{"compound": "Cu3Cd6In3Sn2S14", "space_group": "P1", "method": "r²SCAN+rVV10, at 0 K, by one route", "spontaneous polarization [μC/cm2]": 7.3}
{"compound": "BaPb14Ti16SnO48", "space_group": "P4mm", "method": "r²SCAN, at 0 K, by one route", "spontaneous polarization [μC/cm2]": 116.2}
{"compound": "LiAl2NbN4", "space_group": "P21", "method": "r²SCAN, at 0 K, by one route", "spontaneous polarization [μC/cm2]": 119.2}
{"compound": "CaCdFeTaO6", "space_group": "R3", "method": "r²SCAN+U, at 0 K, by one route", "spontaneous polarization [μC/cm2]": 32.9}
{"compound": "yttrium molybdenum oxide Y2Mo2O7", "space_group": "I41/a", "method": "r²SCAN+U, at 0 K, by one route", "spontaneous polarization [μC/cm2]": 0}
{"compound": "strontium titanium tin oxide SrTi2SnO6", "space_group": "I4mm", "method": "r²SCAN, at 0 K, by one route", "spontaneous polarization [μC/cm2]": 107.4}
{"compound": "RbSbF4", "space_group": "Ama2", "method": "r²SCAN, at 0 K, by one route", "spontaneous polarization [μC/cm2]": 48.7}
{"compound": "FeAlO3", "space_group": "R3c", "method": "r²SCAN+U, at 0 K, by one route", "spontaneous polarization [μC/cm2]": 99.5}
{"compound": "beta′-molybdenum trioxide", "method": "r²SCAN+U, at 0 K, by one route", "spontaneous polarization [μC/cm2]": 0}
{"compound": "LiNbO3-type magnesium titanate", "method": "r²SCAN, at 0 K, by one route", "spontaneous polarization [μC/cm2]": 108.5}
{"compound": "Li6Zn2Ta5Sb5O30", "space_group": "P1", "method": "r²SCAN, at 0 K, by one route", "spontaneous polarization [μC/cm2]": 28.6}
{"compound": "ordered Cd0.5Zn0.5O", "space_group": "P3m1", "method": "r²SCAN, at 0 K, by one route", "spontaneous polarization [μC/cm2]": 59.2}